Simulation summary

r2SCAN predicts that a neutral S vacancy (V<sub>S</sub>) in HfZrCS (P-3m1) (32-atom supercell) has a density of states N(E) averaged over approximately E<sub>F</sub> ± 0.4 eV of 0.255 states/eV per atom.
r2SCAN predicts that Au<sub>3</sub>AgZn<sub>4</sub> (R-3m) has a density of states N(E) averaged over approximately E<sub>F</sub> ± 0.4 eV of 0.230 states/eV per atom.
r2SCAN+D3(BJ) predicts that neutral antisite Ti on the I sublattice in orthorhombic TiBr2I (Ama2) (calculated in a cell of 32 atoms) has a density of states N(E) averaged over approximately E<sub>F</sub> ± 0.4 eV of 0.457 states/eV per atom, a spin polarization near the Fermi level of 38.78 % and a largest atomic spin magnetic moment of 0.884 Bohr magnetons.
PBEsol gives Pb substituting for Ge (Pb<sub>Ge</sub>) in LaPd<sub>2</sub>GeSb (Cmme) (site fraction 1/6) a density of states N(E) averaged over approximately E<sub>F</sub> ± 0.4 eV of 0.440 states/eV per atom.
r2SCAN gives CoAg2Cu (Pmm2) (remark: doubtful: the cells may be in different spin or electronic states, so their differences needn't come from the stated change) a density of states N(E) averaged over approximately E<sub>F</sub> ± 0.4 eV of 0.458 states/eV per atom, a spin polarization near the Fermi level of -39.88 % and a largest atomic spin magnetic moment of 2.061 Bohr magnetons.
HSE06 gives neutral antisite Ta on the Mo sublattice (Ta<sub>Mo</sub>) (next to 4 Mo and 4 Ta) in Ta<sub>5</sub>Mo<sub>3</sub> (Pmm2) (32-atom supercell) a density of states N(E) averaged over approximately E<sub>F</sub> ± 0.4 eV of 0.793 states/eV per atom.
PBEsol predicts that Sb substituting for Sn (Sb<sub>Sn</sub>) (next to 3 Au and 3 Cu) in AuCu<sub>2</sub>Sn<sub>3</sub> (P6<sub>3</sub>/mmc) (site fraction 1/18) has a density of states N(E) averaged over approximately E<sub>F</sub> ± 0.4 eV of 0.327 states/eV per atom.
HSEsol gives Ni substituting for Al (Ni<sub>Al</sub>) (11-fold site) in δ-Pd<sub>2</sub>Al<sub>3</sub> (site fraction 1/27) a density of states N(E) averaged over approximately E<sub>F</sub> ± 0.4 eV of 0.222 states/eV per atom.
r2SCAN predicts that neutral N in an interstitial position (N<sub>i</sub>) in Ti<sub>11</sub>Sb<sub>5</sub> (C2) (32-atom supercell) has a density of states N(E) averaged over approximately E<sub>F</sub> ± 0.4 eV of 0.844 states/eV per atom.
HSE06 gives a neutral Si vacancy (site 1 of 2) in SnGe3Si (Imm2) (30-atom cell) a density of states N(E) averaged over approximately E<sub>F</sub> ± 0.4 eV of 0.153 states/eV per atom.
SOGGA gives Y substituting for Hf (site 2 of 2) in Hf2Pt3Ni3 (P63/mmc) (1 in 12) a density of states N(E) averaged over approximately E<sub>F</sub> ± 0.4 eV of 0.386 states/eV per atom.
BLYP predicts that Sc<sub>2</sub>IrNiPt<sub>2</sub> (C2/m) has a density of states N(E) averaged over approximately E<sub>F</sub> ± 0.4 eV of 0.833 states/eV per atom.
r2SCAN+SOC predicts that Nb<sub>2</sub>CN (P3m1) has a density of states N(E) averaged over approximately E<sub>F</sub> ± 0.4 eV of 0.368 states/eV per atom.
r2SCAN predicts that SrPtSn<sub>3</sub> (Fmm2) has a density of states N(E) averaged over approximately E<sub>F</sub> ± 0.4 eV of 0.315 states/eV per atom.
HISS gives a neutral Al vacancy (V<sub>Al</sub>) in PtZn<sub>2</sub>Al (P6<sub>3</sub>/mmc) (32-atom supercell) a density of states N(E) averaged over approximately E<sub>F</sub> ± 0.4 eV of 0.216 states/eV per atom.
r2SCAN gives Ni<sub>4</sub>AuZn<sub>3</sub> (Pmma) a density of states N(E) averaged over approximately E<sub>F</sub> ± 0.4 eV of 0.579 states/eV per atom.